formula & system & functional & remark & result \\
\hline
hydroxylated α-cristobalite SiO$_2$(101) (4.9 OH/nm², single silanols) & etch step (*O)3SiF + CH3F(g) → (*O)2SiF2 + *OCH3 (CH3F breaking the Si-O back bond), A$_{cell}$ = 1.63 nm² & r2SCAN+rVV10 & - & Si-F distance at the transition state (a bond that the reaction forms) 1.71 Å; O-C distance at the transition state (a bond that the reaction forms) 2.19 Å; F-C distance at the transition state (a bond that the reaction breaks) 2.09 Å; Si-O distance at the transition state (a bond that the reaction breaks) 1.74 Å; lower bound on the transition state's imaginary frequency 455 cm-1 \\
NH$_2$/NH-terminated a-Si$_3$N$_4$ (4.3 NH$_2$ nm⁻², 4.3 NH nm⁻²) & etch step (*N)3Si(NH2) + HF(g) + HF(g) → (*N)3SiF + HF(g) + NH3(g) (HF replacing NH2, with a second HF as the proton's relay), Si site with initial Si-N bond lengths of 1.72, 1.75, 1.77 and 1.77 Å, cleavage of the 1.72 Å bond, 1.16 nm² surface cell & r2SCAN+rVV10 & one patch of a glass that a learned potential made; one site of one small amorphous model; the saddle covers only a later part of the step; the surface is metastable, as it has a lower form & Si-F distance at the transition state (a bond that the reaction forms) 1.72 Å; F-H distance at the transition state (a bond that the reaction forms) 0.95 Å; N-H distance at the transition state (a bond that the reaction forms) 1.01 Å; F-H distance at the transition state (a bond that the reaction breaks, shorter of two) 1.55 Å; F-H distance at the transition state (a bond that the reaction breaks, longer of two) 4.31 Å; Si-N distance at the transition state (a bond that the reaction breaks) 2.47 Å \\
mono-H-terminated Si(111), one H per top-layer Si & etch step (*Si)SiHF2 + HF(g) → *SiH + SiHF3(g) (HF breaking the last Si-Si back bond), 1.15 nm² slab cell & r2SCAN+rVV10 & - & Si-F distance at the transition state (a bond that the reaction forms) 1.91 Å; Si-H distance at the transition state (a bond that the reaction forms) 1.79 Å; F-H distance at the transition state (a bond that the reaction breaks) 1.21 Å; Si-Si distance at the transition state (a bond that the reaction breaks) 2.61 Å; lower bound on the transition state's imaginary frequency 974 cm-1 \\